DFT results

crystal; symmetry; case; theory; remark; N↑ − N↓ in the atom's Voronoi cell [electrons]
HfO2; Pca21; Si on Hf's site next to a vacancy of O, charge +1, spin 1/2, on the O site with 4 Hf at a mean 2.18 Å, about C1 symmetry, nucleus: Hf with 6 O at 2.02 to 2.26 Å, with the most spin; r²SCAN on HSE06 geometries; the electron may be partly the host's own; 0.297